Computed values

Tl3TcBr7 (Cm) by r²SCAN+rVV10 => nearest neighbours (Tc–Br) 2.51 Å, nearest neighbours (Tl–Br) 2.90 Å
Mo4NbTa2W2 (C2/m, No. 12) by DFT-r2SCAN => nearest neighbours (W–W) 2.70 Å, nearest neighbours (Mo–Mo) 2.72 Å, nearest neighbours (Nb–Mo) 2.76 Å, nearest neighbours (Ta–Mo) 2.76 Å
Na4P4SiYb2 (Cc, No. 9) by DFT-r2SCAN => nearest neighbours (Si–P) 2.25 Å, nearest neighbours (Na–P) 2.78 Å, nearest neighbours (Yb–P) 2.85 Å
AgBa2LiO4 (P4/mmm, No. 123) by DFT-r2SCAN => nearest neighbours (Ag–O) 2.03 Å, nearest neighbours (Li–O) 2.12 Å, nearest neighbours (Ba–O) 2.78 Å
VSi2 (Fddd) by DFT-r2SCAN => nearest neighbours (Si–Si) 2.44 Å, nearest neighbours (V–Si) 2.48 Å
HfPuRb2Te4 (P2/m, No. 10) by r²SCAN+rVV10 => nearest neighbours (Hf–Te) 2.94 Å, nearest neighbours (Pu–Te) 3.14 Å, nearest neighbours (Rb–Te) 3.52 Å
C24H20O4PRe (I-4, No. 82) by r²SCAN+rVV10 => nearest neighbours (H–C) 1.08 Å, nearest neighbours (C–C) 1.39 Å, nearest neighbours (Re–O) 1.73 Å, nearest neighbours (C–P) 1.79 Å
Au2KSb2U (P-3m1, No. 164) by r²SCAN+rVV10 => nearest neighbours (Au–Sb) 2.72 Å, nearest neighbours (U–Au) 3.14 Å, nearest neighbours (K–Sb) 3.60 Å
CCaO3-IIIb by DFT-r2SCAN => nearest neighbours (C–O) 1.26 Å, nearest neighbours (Ca–O) 2.29 Å
Ga-1212 (Cu2GaO7PrSr2) by r²SCAN+U => nearest neighbours (Ga–O) 1.83 Å, nearest neighbours (Cu–O) 1.95 Å, nearest neighbours (Pr–O) 2.47 Å, nearest neighbours (Sr–O) 2.47 Å
Zr4NiBi2 (I4/mcm) by DFT-r2SCAN => nearest neighbours (Ni–Ni) 2.57 Å, nearest neighbours (Zr–Ni) 2.74 Å, nearest neighbours (Zr–Bi) 3.08 Å
F8K3Ti (Cmcm, No. 63) by DFT-r2SCAN => nearest neighbours (Ti–F) 1.87 Å, nearest neighbours (F–F) 1.94 Å, nearest neighbours (K–F) 2.58 Å
Ti2Fe3Sb2 (R3m) by DFT-r2SCAN => nearest neighbours (Fe–Sb) 2.56 Å, nearest neighbours (Ti–Fe) 2.56 Å
InTm2 (P63/mmc, No. 194) by DFT-r2SCAN => nearest neighbours (Tm–In) 3.05 Å, nearest neighbours (Tm–Tm) 3.31 Å
Ag2InSSe2 (Cc, No. 9) by r²SCAN+rVV10 => nearest neighbours (Ag–S) 2.45 Å, nearest neighbours (In–S) 2.46 Å, nearest neighbours (Ag–Se) 2.56 Å, nearest neighbours (In–Se) 2.58 Å
SrIrCuGe2 (I-4m2) by DFT-r2SCAN => nearest neighbours (Cu–Ge) 2.46 Å, nearest neighbours (Ir–Ge) 2.46 Å, nearest neighbours (Sr–Ge) 3.29 Å